Computed values

harmonic transition-state theory on RPBE//rev-vdW-DF2 predicts that Me-amd loss from adsorbed Al(Me-amd)I2, giving AlI$_2$* + Me-amd*, on Al/Ir-terminated IrAl(110) (Me-amd: N,N'-dimethylacetamidinate) has a log10 of the reverse rate constant in s⁻¹ at 300 °C, per site at unit coverages of 10.3 and a reactive sticking coefficient at 300 °C (log10) of -6.0.

harmonic transition-state theory on RPBE//rev-vdW-DF2 gives the bond-breaking step that turns adsorbed HCN into adsorbed CN plus hydrogen adatom on Si/Ti-terminated Ti$_5$Si$_3$(0001) (remark: the program warned about an electronic state; its magnetic state may differ from rev-vdW-DF2's) a log10 of the reverse rate constant in s⁻¹ at 300 °C, per site at unit coverages of -2.2.

harmonic transition-state theory on RPBE//rev-vdW-DF2 gives the reaction Ru(dmbd)(CO)3* + O* → Ru(CO)3* + CH3C(CH2)C(CH2)(CH3)O* on Ru(0001) (dmbd: 2,3-dimethylbutadiene) (remark: only an estimate, as no saddle converged) a log10 of the reverse rate constant in s⁻¹ at 300 °C, per site at unit coverages of -2.3.

harmonic transition-state theory on RPBE//rev-vdW-DF2 predicts that the decomposition of adsorbed SiI$_2$N(C(CH$_3$)(NCH$_3$))(CH$_3$) to adsorbed SiIN(C(CH$_3$)(NCH$_3$))(CH$_3$) and adsorbed I over the Co/Si-terminated (100) surface of CoSi (remark: an adsorbate has partly split; close to its periodic image, so may depend on the cell's size; the saddle has no imaginary mode on a rigid slab) has a log10 of the reverse rate constant in s⁻¹ at 300 °C, per site at unit coverages of 5.0.

harmonic transition-state theory on RPBE//rev-vdW-DF2 gives the reaction Rh(C2H4)2(Cp)* → Rh(C2H4)2* + (Cp)* on Rh(111) (remark: the path may rise further; only an estimate, as no saddle converged) a log10 of the reverse rate constant in s⁻¹ at 300 °C, per site at unit coverages of -1.7 and a reactive sticking coefficient at 300 °C (log10) of -10.3.

harmonic transition-state theory on RPBE//rev-vdW-DF2 gives surface decomposition of SiH$_2$I$_2$* to SiH$_2$I* + I* on the Si termination of CoSi$_2$(111) a log10 of the reverse rate constant in s⁻¹ at 300 °C, per site at unit coverages of -1.3 and a reactive sticking coefficient at 300 °C (log10) of -11.6.

harmonic transition-state theory on rev-vdW-DF2 gives the reaction of adsorbed CpTiCl3 with adsorbed Al(CH$_3$)$_2$Cl to give adsorbed CpTiCl2 and Al(CH$_3$)$_2$Cl$_2$ on Al$_3$Ti(110) with Al termination (remark: this method missed its lab check on barriers; only an estimate, as no saddle converged) a log10 of the reverse rate constant in s⁻¹ at 300 °C, per site at unit coverages of 3.7.

harmonic transition-state theory on rev-vdW-DF2 predicts that the surface reaction SiH$_4$(ads) + F(ads) → SiH$_3$(ads) + HF(ads) on Mo(110) bearing 10.7 preadsorbed F per nm² (cell cross-section 1.12 nm^2) (remark: this method missed its lab check on clean surfaces' barriers; an adsorbed state may be short-lived; the layer rearranges into a higher form than its reference, and a lower one may exist; the layer has a lower arrangement that the search missed; the barrier may be too high, as the path starts above the reactants' lowest state; only an estimate, as no saddle converged) has a log10 of the reverse rate constant in s⁻¹ at 300 °C, per site at unit coverages of -1.2.

harmonic transition-state theory on optB88-vdW//rev-vdW-DF2 predicts that the dissociation of adsorbed WOI$_4$ into adsorbed WI$_4$ and O on W(110) (remark: the same calculation in rev-vdW-DF2 missed its lab check on barriers; no saddle, as the path falls straight to the products; a reactant or product has no intact minimum; further bonds break past the saddle) has a log10 of the reverse rate constant in s⁻¹ at 300 °C, per site at unit coverages of 5.0.

harmonic transition-state theory on r2SCAN+rVV10//rev-vdW-DF2 predicts that the bond scission of adsorbed SiH$_3$SiH$_2$SiH$_2$ that gives SiH$_2$SiH$_2$* and SiH$_3$* on the Si-terminated (10$\bar{1}$2) surface of TaSi$_2$ (remark: the same calculation in rev-vdW-DF2 missed its lab check on barriers; an adsorbate has partly split) has a log10 of the reverse rate constant in s⁻¹ at 300 °C, per site at unit coverages of 3.1.

harmonic transition-state theory on RPBE//rev-vdW-DF2 predicts that the reaction SiCl2SiCl3* → SiCl3* + SiCl2* on Si-terminated tetragonal MoSi2(112) precovered with 3.2 CH per nm² (cell cross-section 1.24 nm^2) (remark: the surface itself rearranges; the barrier may be too high, as the path starts above the reactants' lowest state) has a log10 of the reverse rate constant in s⁻¹ at 300 °C, per site at unit coverages of -5.9.

harmonic transition-state theory on RPBE//rev-vdW-DF2 gives the reaction CH3C(CH2)CH3* → CH3C(CH2)CH2* + H* on Al/Ni-terminated NiAl(110) a log10 of the reverse rate constant in s⁻¹ at 300 °C, per site at unit coverages of 8.5 and a reactive sticking coefficient at 300 °C (log10) of -14.6.